DFT results

PBE gives RuPdIrSi$_{6}$ in #156 (remark: doubtful: it includes the strain energy of another functional's geometry) a formation energy per atom of -0.31 eV per atom. LDA gives TlGaSeTe in #99 a formation energy per atom of -0.11 eV per atom. SCAN gives Te2MoO9 in Cmmm (remark: doubtful: it includes the strain energy of another functional's geometry) a formation energy per atom of -1.28 eV per atom. r2SCAN predicts that Hg$_{2}$TeS in #8 has a formation energy per atom of -0.17 eV per atom. MACE-MPA-0 (machine-learned potential) predicts that BaPd2Bi2 in P4/mmm (remark: doubtful: it relaxed to a cell whose proportions differ from the given one's by over 8%) has a formation energy per atom of -0.54 eV per atom. WC predicts that Sc$_{2}$TlP$_{3}$ in #187 (remark: doubtful: it includes the strain energy of another functional's geometry) has a formation energy per atom of -0.73 eV per atom. PET-OMat-S (machine-learned potential) gives zincblende MnN in #216 a formation energy per atom of -0.40 eV per atom. LDA gives HgSe$_{2}$ in #205 (remark: doubtful: it includes the strain energy of another functional's geometry) a formation energy per atom of 0.00 eV per atom.